Relaxed structures from a DFT study of P on N's site in free-standing monolayer ZrNCl (β)

They can include metastable forms and reference structures, such as a clean host or a free molecule. Learned potentials proposed many of the starting structures, and made any amorphous part.

A slab (Cl54N53PZr54, charge +1, net moment 1 μB), relaxed in rev-vdW-DF2:
162
Lattice="16.242 9.3773 0 -16.242 9.3773 0 0 0 22" pbc="T T F"
Cl -3.565 2.074 7.848
Cl 0.009 2.078 7.846
Cl 3.601 2.077 7.847
Cl -9.023 5.219 7.815
Cl -5.39 5.195 7.818
Cl -1.775 5.176 7.848
Cl 5.384 5.176 7.848
Cl 8.999 5.196 7.818
Cl -14.437 8.346 7.847
Cl -7.227 8.33 7.815
Cl -3.599 8.323 7.806
Cl 0.009 8.332 7.815
Cl 3.601 8.331 7.815
Cl 7.209 8.322 7.806
Cl 10.836 8.329 7.815
Cl -9.068 11.452 7.848
Cl -5.43 11.459 7.806
Cl -1.799 11.477 7.806
Cl 1.805 11.489 7.819
Cl 5.408 11.477 7.806
Cl 9.039 11.459 7.806
Cl -3.61 14.597 7.815
Cl 0.014 14.63 7.848
Cl 3.595 14.63 7.848
Cl 1.805 5.158 7.874
Cl -10.872 8.361 7.874
Cl 14.482 8.361 7.874
Zr 1.804 1.042 9.533
Zr -7.204 4.161 9.609
Zr -3.591 4.157 9.639
Zr 7.2 4.157 9.64
Zr -9.005 7.283 9.631
Zr -5.401 7.283 9.609
Zr -1.803 7.303 9.613
Zr 1.805 7.315 9.631
Zr 5.412 7.303 9.613
Zr 9.01 7.283 9.609
Zr 12.615 7.283 9.63
Zr -7.211 10.413 9.613
Zr -3.609 10.419 9.598
Zr 0.002 10.436 9.609
Zr 3.607 10.436 9.61
Zr 7.219 10.419 9.598
Zr 10.82 10.412 9.613
Zr -5.429 13.538 9.609
Zr -1.814 13.542 9.613
Zr 5.423 13.542 9.613
Zr 1.805 13.566 9.64
Zr 0.003 4.179 9.682
Zr 3.606 4.179 9.682
Zr -12.622 7.291 9.683
Zr -10.82 10.41 9.682
Zr 14.429 10.41 9.682
Zr -0.011 16.668 9.682
N -5.396 3.119 10.078
N -1.775 3.108 10.136
N 5.383 3.108 10.137
N -10.808 6.242 10.093
N -7.201 6.241 10.07
N -3.595 6.239 10.077
N 7.204 6.239 10.078
N 10.811 6.241 10.07
N 0.002 6.273 10.092
N 3.608 6.273 10.093
N -9.006 9.365 10.093
N -5.406 9.367 10.06
N -1.8 9.39 10.06
N 1.805 9.398 10.07
N 5.409 9.39 10.061
N 9.015 9.367 10.06
N 12.615 9.365 10.092
N -7.237 12.497 10.078
N -3.623 12.501 10.061
N 0.004 12.522 10.078
N 3.605 12.522 10.078
N 7.232 12.501 10.06
N -1.824 15.62 10.093
N 1.805 15.664 10.137
N 0.026 0.015 10.186
N 1.804 3.096 10.186
N -12.659 9.392 10.187
N -3.603 4.164 11.814
N 7.212 4.164 11.814
N -8.992 7.276 11.807
N -5.401 7.288 11.783
N -1.821 7.325 11.788
N 1.805 7.329 11.806
N 5.431 7.325 11.789
N 9.01 7.288 11.784
N 12.602 7.276 11.807
N -7.183 10.418 11.789
N -3.609 10.419 11.774
N -0.002 10.434 11.784
N 3.611 10.433 11.784
N 7.219 10.419 11.774
N 10.792 10.418 11.789
N -5.425 13.536 11.784
N -1.824 13.515 11.789
N 5.433 13.515 11.789
N 9.035 13.536 11.783
N 1.805 13.553 11.814
N -0.036 4.255 11.856
N 3.644 4.255 11.857
N -10.735 10.406 11.857
N 14.344 10.406 11.856
N -0.058 16.597 11.857
N 3.668 16.597 11.857
P 1.806 1.042 12.166
Zr -7.192 6.236 12.247
Zr 10.801 6.236 12.248
Zr -5.391 9.368 12.241
Zr -1.809 9.402 12.241
Zr 1.805 9.409 12.247
Zr 5.418 9.402 12.241
Zr 9 9.369 12.241
Zr -3.628 12.487 12.241
Zr 7.238 12.487 12.241
Zr -1.822 3.136 12.31
Zr 5.432 3.136 12.31
Zr -3.608 6.256 12.254
Zr -0.029 6.338 12.271
Zr 3.638 6.338 12.272
Zr 7.217 6.256 12.254
Zr -8.934 9.359 12.272
Zr 12.544 9.359 12.272
Zr -7.215 12.499 12.254
Zr -0.005 12.502 12.254
Zr 3.614 12.502 12.254
Zr 10.824 12.499 12.254
Zr -1.865 15.561 12.272
Zr 1.805 15.609 12.31
Zr 5.475 15.561 12.272
Zr 1.805 3.46 12.412
Zr -12.342 9.21 12.414
Zr 15.953 9.21 12.413
Cl -3.608 8.347 14.047
Cl 7.217 8.348 14.048
Cl -5.404 11.453 14.048
Cl -1.816 11.456 14.048
Cl 5.426 11.457 14.048
Cl 9.014 11.454 14.048
Cl -5.413 5.209 14.053
Cl 9.023 5.209 14.053
Cl -1.834 5.26 14.079
Cl 5.442 5.259 14.08
Cl -7.17 8.323 14.061
Cl 10.779 8.324 14.06
Cl -0.015 8.384 14.06
Cl 3.624 8.384 14.06
Cl -8.966 11.46 14.08
Cl 1.805 11.463 14.053
Cl 12.575 11.46 14.079
Cl -0.03 14.538 14.08
Cl 3.639 14.537 14.08
Cl -3.643 14.55 14.06
Cl 7.253 14.55 14.061
Cl -0.126 2.156 14.193
Cl 1.804 5.373 14.169
Cl -10.686 8.253 14.17
Cl 14.296 8.254 14.169
Cl -12.507 11.531 14.194
Cl 1.806 17.569 14.194

A slab (Cl54N53PZr54), relaxed in rev-vdW-DF2:
162
Lattice="16.242 9.3773 0 -16.242 9.3773 0 0 0 22" pbc="T T F"
Cl -3.572 2.076 7.832
Cl -9.017 5.213 7.797
Cl -5.391 5.196 7.801
Cl -1.78 5.182 7.833
Cl 5.389 5.181 7.833
Cl 9 5.196 7.802
Cl -7.218 8.328 7.797
Cl -3.599 8.325 7.788
Cl 0.006 8.34 7.797
Cl 3.603 8.34 7.798
Cl 7.208 8.324 7.788
Cl 10.828 8.328 7.797
Cl -9.061 11.453 7.833
Cl -5.429 11.458 7.788
Cl -1.8 11.476 7.788
Cl 1.805 11.489 7.802
Cl 5.409 11.476 7.788
Cl 9.038 11.457 7.788
Cl -3.616 14.59 7.798
Cl 0.012 14.623 7.833
Cl 3.597 14.623 7.833
Cl 0.025 2.068 7.895
Cl 3.586 2.069 7.895
Cl 1.804 5.191 7.852
Cl -10.844 8.344 7.852
Cl 14.453 8.344 7.852
Cl -14.437 8.362 7.895
Zr -7.203 4.161 9.599
Zr -3.589 4.156 9.635
Zr 7.198 4.156 9.635
Zr -9.006 7.283 9.62
Zr -5.4 7.283 9.598
Zr -1.802 7.304 9.603
Zr 1.805 7.314 9.62
Zr 5.412 7.304 9.604
Zr 9.01 7.283 9.599
Zr 12.615 7.283 9.62
Zr -7.211 10.412 9.603
Zr -3.609 10.42 9.587
Zr 0.002 10.437 9.599
Zr 3.607 10.436 9.599
Zr 7.219 10.419 9.587
Zr 10.82 10.412 9.603
Zr -5.43 13.539 9.599
Zr -1.815 13.542 9.603
Zr 5.424 13.542 9.603
Zr 1.805 13.569 9.635
Zr 1.805 1.041 9.679
Zr 0.004 4.181 9.677
Zr 3.605 4.181 9.678
Zr -12.619 7.29 9.678
Zr -10.818 10.409 9.677
Zr 14.428 10.409 9.677
Zr -0.013 16.668 9.678
N -5.403 9.366 10.046
N -1.801 9.393 10.046
N 5.41 9.392 10.046
N 9.012 9.366 10.046
N -3.624 12.499 10.046
N 7.234 12.499 10.046
N -5.399 3.119 10.065
N -1.784 3.113 10.129
N 5.392 3.113 10.13
N -10.8 6.235 10.081
N -7.199 6.24 10.056
N -3.596 6.242 10.065
N 7.205 6.242 10.065
N 10.809 6.24 10.056
N 0 6.284 10.081
N 3.609 6.284 10.081
N -8.995 9.361 10.081
N 1.805 9.4 10.056
N 12.604 9.361 10.081
N -7.234 12.497 10.065
N 0.002 12.52 10.065
N 3.607 12.519 10.065
N -1.833 15.612 10.081
N 1.805 15.653 10.13
N 1.804 3.161 10.181
N -12.601 9.359 10.181
N 16.211 9.36 10.181
N -3.615 4.171 11.807
N 7.224 4.171 11.807
N -8.991 7.275 11.795
N -5.404 7.29 11.772
N -1.826 7.329 11.777
N 1.805 7.331 11.796
N 5.435 7.329 11.777
N 9.013 7.29 11.772
N 12.6 7.275 11.795
N -7.177 10.42 11.777
N -3.609 10.419 11.761
N -0.002 10.43 11.772
N 3.612 10.43 11.772
N 7.219 10.419 11.762
N 10.787 10.42 11.777
N -5.422 13.538 11.772
N -1.825 13.509 11.777
N 1.805 13.539 11.807
N 5.434 13.509 11.777
N 9.031 13.538 11.772
N -0.051 4.264 11.852
N 3.659 4.264 11.852
N -10.719 10.415 11.852
N 14.328 10.415 11.852
N -0.058 16.58 11.853
N 3.668 16.579 11.853
P 1.806 1.041 12.216
Zr -7.194 6.237 12.233
Zr 10.804 6.238 12.233
Zr -3.61 6.258 12.241
Zr 7.22 6.258 12.242
Zr -5.391 9.369 12.226
Zr -1.809 9.401 12.226
Zr 1.805 9.405 12.233
Zr 5.419 9.401 12.226
Zr 9.001 9.37 12.226
Zr -7.212 12.501 12.241
Zr -3.627 12.487 12.226
Zr -0.005 12.499 12.242
Zr 3.614 12.499 12.241
Zr 7.237 12.487 12.226
Zr 10.822 12.501 12.241
Zr -1.825 3.137 12.31
Zr 5.434 3.137 12.31
Zr -0.03 6.335 12.259
Zr 3.639 6.335 12.259
Zr -8.935 9.361 12.259
Zr 12.545 9.361 12.259
Zr -1.862 15.561 12.259
Zr 1.805 15.606 12.31
Zr 5.472 15.561 12.259
Zr 1.804 3.446 12.382
Zr -12.354 9.217 12.383
Zr 15.964 9.218 12.383
Cl -5.423 5.215 14.047
Cl 9.033 5.215 14.047
Cl -3.612 8.353 14.039
Cl 7.222 8.354 14.04
Cl -1.819 11.45 14.04
Cl 5.428 11.45 14.04
Cl -5.397 11.455 14.04
Cl 1.805 11.451 14.047
Cl 9.006 11.455 14.04
Cl -1.854 5.287 14.074
Cl 5.463 5.286 14.074
Cl 1.804 5.373 14.148
Cl -10.684 8.253 14.15
Cl -7.167 8.324 14.053
Cl 10.777 8.325 14.052
Cl 14.296 8.253 14.149
Cl -0.017 8.386 14.053
Cl 3.626 8.385 14.053
Cl -8.932 11.465 14.074
Cl 12.542 11.465 14.074
Cl -3.644 14.548 14.052
Cl -0.043 14.506 14.074
Cl 3.652 14.505 14.075
Cl 7.254 14.548 14.053
Cl -0.226 2.213 14.209
Cl -12.405 11.59 14.211
Cl 1.807 17.45 14.212
